r²SCAN run on YZr2Al6 (space group P6/mmm) finished: electrons per atom (filled shells, Y 4d) = 2.5, band centre from the Fermi level (filled shells, Y 4d) = -2.45 eV, electrons per atom (filled shells, Zr 4d) = 3.3, band centre from the Fermi level (filled shells, Zr 4d) = -2.24 eV, electrons per atom (filled shells, Al 3p) = 2.2, band centre from the Fermi level (filled shells, Al 3p) = -3.41 eV
r²SCAN run on YbPdAl (space group Pnma) finished: electrons per atom (filled shells, Al 3p) = 2.0, band centre from the Fermi level (filled shells, Al 3p) = -2.73 eV
r2SCAN+U run on rhombohedral CoAl3O6 (space group R3) finished: electrons per atom (filled shells, Co 3d) = 7.2, band centre from the valence band top (filled shells, Co 3d) = -1.72 eV, electrons per atom (filled shells, Al 3p) = 0.6, band centre from the valence band top (filled shells, Al 3p) = -4.21 eV, electrons per atom (filled shells, O 2p) = 5.1, band centre from the valence band top (filled shells, O 2p) = -2.99 eV
r²SCAN run on NaBrO2 (space group P21/c) finished: electrons per atom (filled shells, Br 4p) = 3.6, band centre from the valence band top (filled shells, Br 4p) = -4.92 eV, electrons per atom (filled shells, O 2p) = 4.8, band centre from the valence band top (filled shells, O 2p) = -3.02 eV
r²SCAN run on tetragonal Sr2Pt4GaSn3 (space group P-4m2) finished: electrons per atom (filled shells, Sn 5s) = 1.5, band centre from the Fermi level (filled shells, Sn 5s) = -7.83 eV, electrons per atom (filled shells, Sn 5p) = 2.9, band centre from the Fermi level (filled shells, Sn 5p) = -3.35 eV
r2SCAN+rVV10 run on triclinic C18H16CuNa2O16 (space group P-1) finished: electrons per atom (filled shells, O 2p) = 4.8, band centre from the valence band top (filled shells, O 2p) = -3.94 eV
r2SCAN+U run on monoclinic LaMnO4 (space group P2_1/c) finished: electrons per atom (filled shells, O 2p) = 4.7, band centre from the valence band top (filled shells, O 2p) = -3.16 eV
r²SCAN run on Cu3Au3Zn (space group P63/m) finished: electrons per atom (filled shells, Cu 3d) = 9.8, band centre from the Fermi level (filled shells, Cu 3d) = -2.65 eV, electrons per atom (filled shells, Au 5d) = 9.8, band centre from the Fermi level (filled shells, Au 5d) = -4.88 eV, electrons per atom (filled shells, Zn 3d) = 10, band centre from the Fermi level (filled shells, Zn 3d) = -7.73 eV
r2SCAN+U run on Mn2VSbO6 (space group P21/c) finished: electrons per atom (filled shells, Mn 3d) = 5.2, band centre from the valence band top (filled shells, Mn 3d) = -2.77 eV, electrons per atom (filled shells, V 3d) = 3.1, band centre from the valence band top (filled shells, V 3d) = -2.14 eV, electrons per atom (filled shells, Sb 5s) = 0.7, band centre from the valence band top (filled shells, Sb 5s) = -9.49 eV
r2SCAN+rVV10 run on orthorhombic Y6PdTe2 (space group Pnma) finished: electrons per atom (filled shells, Te 5p) = 4.5, band centre from the Fermi level (filled shells, Te 5p) = -4.23 eV
r²SCAN run on Ca2Pd3CuSb4 (space group P-4m2) finished: electrons per atom (filled shells, Sb 5p) = 3.8, band centre from the Fermi level (filled shells, Sb 5p) = -3.41 eV
r²SCAN run on orthorhombic CsMgInF6 (space group Imma) finished: electrons per atom (filled shells, F 2p) = 5.7, band centre from the valence band top (filled shells, F 2p) = -1.59 eV
r²SCAN run on YCoRuB2 (space group I-4m2) finished: electrons per atom (filled shells, B 2p) = 2.5, band centre from the Fermi level (filled shells, B 2p) = -3.42 eV
r²SCAN run on monoclinic KCrP2S7 (space group C2) finished: electrons per atom (filled shells, K 3p) = 6.0, band centre from the valence band top (filled shells, K 3p) = -13.25 eV, electrons per atom (filled shells, Cr 3d) = 4.7, band centre from the valence band top (filled shells, Cr 3d) = -1.77 eV, electrons per atom (filled shells, P 3p) = 2.8, electrons per atom (filled shells, S 3p) = 4.6
r2SCAN+rVV10 run on NH4TiOF3 (space group Pma2) finished: electrons per atom (filled shells, N 2p) = 4.2, band centre from the valence band top (filled shells, N 2p) = -6.79 eV, electrons per atom (filled shells, H 1s) = 0.4, band centre from the valence band top (filled shells, H 1s) = -6.82 eV, electrons per atom (filled shells, Ti 3d) = 1.8, band centre from the valence band top (filled shells, Ti 3d) = -3.16 eV
r²SCAN run on trigonal CsPdGaF6 (space group P312) finished: electrons per atom (filled shells, Ga 4p) = 0.5, band centre from the valence band top (filled shells, Ga 4p) = -4.66 eV, electrons per atom (filled shells, F 2p) = 5.6, band centre from the valence band top (filled shells, F 2p) = -3.35 eV
r²SCAN run on Ca2AgRh3O8 (space group R3m) finished: electrons per atom (filled shells, Ag 4d) = 9.8, band centre from the valence band top (filled shells, Ag 4d) = -2.52 eV, electrons per atom (filled shells, Rh 4d) = 7.1, band centre from the valence band top (filled shells, Rh 4d) = -2.80 eV, electrons per atom (filled shells, O 2p) = 5.0, band centre from the valence band top (filled shells, O 2p) = -3.89 eV
r2SCAN+rVV10 run on C24H19NO5S (space group P1) finished: electrons per atom (filled shells, C 2p) = 2.8, band centre from the valence band top (filled shells, C 2p) = -4.80 eV, electrons per atom (filled shells, H 1s) = 0.7, band centre from the valence band top (filled shells, H 1s) = -5.73 eV, electrons per atom (filled shells, O 2p) = 4.4, band centre from the valence band top (filled shells, O 2p) = -3.89 eV
r²SCAN run on tetragonal La2HfPd9 (space group P4/mmm) finished: electrons per atom (filled shells, La 5d) = 2.2, band centre from the Fermi level (filled shells, La 5d) = -3.08 eV, electrons per atom (filled shells, La 4f) = 0.3, band centre from the Fermi level (filled shells, La 4f) = -2.64 eV, electrons per atom (filled shells, Hf 5d) = 2.7, band centre from the Fermi level (filled shells, Hf 5d) = -3.38 eV
r2SCAN+U run on FeGeF6 (space group P-1) finished: electrons per atom (filled shells, F 2p) = 5.6, band centre from the valence band top (filled shells, F 2p) = -5.36 eV
r2SCAN+rVV10 run on Nb5S8 (space group P312) finished: electrons per atom (filled shells, Nb 4d) = 4.1, electrons per atom (filled shells, S 3p) = 4.4, band centre from the Fermi level (filled shells, S 3p) = -4.00 eV
r2SCAN+rVV10 run on monoclinic Cs4Rb3AgCl8 (space group C2/m) finished: electrons per atom (filled shells, Cl 3p) = 5.8, band centre from the valence band top (filled shells, Cl 3p) = -1.50 eV
r2SCAN+U run on Na3Li3Mn2(CO3)2(PO4)2 (space group P1) finished: electrons per atom (filled shells, Mn 3d) = 5.2, band centre from the valence band top (filled shells, Mn 3d) = -2.29 eV, electrons per atom (filled shells, C 2p) = 1.4, band centre from the valence band top (filled shells, C 2p) = -6.88 eV, electrons per atom (filled shells, P 3p) = 1.1, band centre from the valence band top (filled shells, P 3p) = -6.35 eV
r²SCAN run on orthorhombic Mg6Zn5Ga (space group Cmmm) finished: electrons per atom (filled shells, Zn 3d) = 10, band centre from the Fermi level (filled shells, Zn 3d) = -7.71 eV, electrons per atom (filled shells, Ga 4s) = 1.7, band centre from the Fermi level (filled shells, Ga 4s) = -6.42 eV, electrons per atom (filled shells, Ga 4p) = 3.6, band centre from the Fermi level (filled shells, Ga 4p) = -2.95 eV
r2SCAN+rVV10 run on orthorhombic K2AgZnCl5 (space group Cmc2_1) finished: electrons per atom (filled shells, Cl 3p) = 5.7, band centre from the valence band top (filled shells, Cl 3p) = -2.62 eV
r²SCAN run on monoclinic La3MgC4 (space group C2/m) finished: electrons per atom (filled shells, La 5d) = 2.2, band centre from the Fermi level (filled shells, La 5d) = -2.48 eV, electrons per atom (filled shells, La 4f) = 0.2, band centre from the Fermi level (filled shells, La 4f) = -2.04 eV, electrons per atom (filled shells, C 2p) = 3.1, band centre from the Fermi level (filled shells, C 2p) = -4.34 eV
r2SCAN+U run on monoclinic Co(VO)2(PO4)2 (space group P2_1/c) finished: electrons per atom (filled shells, O 2p) = 5.0, band centre from the valence band top (filled shells, O 2p) = -4.21 eV
r²SCAN run on tetragonal ZrTa2Al (space group P4mm) finished: electrons per atom (filled shells, Zr 4d) = 3.1, band centre from the Fermi level (filled shells, Zr 4d) = -1.70 eV, electrons per atom (filled shells, Ta 5d) = 4.0, band centre from the Fermi level (filled shells, Ta 5d) = -1.76 eV, electrons per atom (filled shells, Al 3p) = 2.4, band centre from the Fermi level (filled shells, Al 3p) = -2.58 eV
r²SCAN run on cubic CaRhCu4 (space group F-43m) finished: electrons per atom (filled shells, Rh 4d) = 8.8, band centre from the Fermi level (filled shells, Rh 4d) = -1.55 eV, electrons per atom (filled shells, Cu 3d) = 9.8, band centre from the Fermi level (filled shells, Cu 3d) = -2.99 eV
r²SCAN run on Y2Ni3IrSi4 (space group P-4m2) finished: electrons per atom (filled shells, Y 4d) = 2.3, band centre from the Fermi level (filled shells, Y 4d) = -3.04 eV, electrons per atom (filled shells, Ni 3d) = 8.9, band centre from the Fermi level (filled shells, Ni 3d) = -2.60 eV, electrons per atom (filled shells, Ir 5d) = 8.1, band centre from the Fermi level (filled shells, Ir 5d) = -3.74 eV
r²SCAN run on Mg2NiAs2 (space group P63/mmc) finished: electrons per atom (filled shells, Ni 3d) = 8.9, band centre from the Fermi level (filled shells, Ni 3d) = -2.10 eV, electrons per atom (filled shells, As 4s) = 1.8, band centre from the Fermi level (filled shells, As 4s) = -11.40 eV, electrons per atom (filled shells, As 4p) = 4.5, band centre from the Fermi level (filled shells, As 4p) = -3.41 eV
r²SCAN run on La9In2Sn (space group P4/mmm) finished: electrons per atom (filled shells, In 5p) = 2.2, band centre from the Fermi level (filled shells, In 5p) = -1.15 eV, electrons per atom (filled shells, Sn 5s) = 1.3, band centre from the Fermi level (filled shells, Sn 5s) = -7.09 eV, electrons per atom (filled shells, Sn 5p) = 2.8, band centre from the Fermi level (filled shells, Sn 5p) = -1.87 eV